We ran the study of a defect in DD-RSH-CAM (with r²SCAN+rVV10's lattice and size correction) on a S interstitial defect in anti-Ruddlesden–Popper Ca4Bi2O and found that its defect acceptor ionization energy EA − EV from DD-RSH-CAM is 1.26 eV and its DD-RSH-CAM depth of the defect's deepest level from the nearer band edge is 0.28 eV. When CuMg2InS4 (I-42m) is calculated with DFT-r2SCAN, the ion-clamped dielectric constant (r²SCAN) is 5.42. When the (10-12) surface of K4Zr5O12 (P-3m1, no. 164) is calculated with DFT-r2SCAN, the surface energy is 1.0 J m⁻². Measurements on Cu2CdSiS4 (Pmn21) find a band gap of 2.45 eV (orthorhombic). We ran DFT-HSE06 on Cu2CdSiS4 (Pmn2_1, no. 31) and found that its theoretical minimum direct energy gap is 2.39 eV. When Ag2CuAsO4 (P1, no. 1) is calculated with DFT-r2SCAN, the B0 is 77 GPa. When Pd5InAl2 (Cmmm) is calculated with r²SCAN, harmonic, the minimum optical phonon frequency at q = 0 (r2SCAN, imaginary given as negative) is 33 cm-1, the ω_max(Γ) (r2SCAN, no LO-TO splitting) is 239 cm-1, the r2SCAN frequency of the softest cell-doubling mode (imaginary shown as negative) is 18 cm-1, the r2SCAN most negative phonon frequency (0 if no imaginary modes) is 0 cm-1, the maximum phonon wavenumber at the r2SCAN level is 269 cm-1 and the mean vibrational frequency from the r²SCAN functional is 155 cm-1. We ran r²SCAN+rVV10 on Cs3GeSe3 (C2/c) and found that its magnetic moment per atom is 0.0 Bohr magnetons per atom. We ran a search for hops corrected in HSE06 (with a learned potential, which alone relaxed some or all structures) on ludwigite-type Ni2CrO2(BO3) (remark: here with no correction for the supercell's size) and found that its HSE06-calculated migration energy Em of Cu_i along the easiest route is 0.302 eV.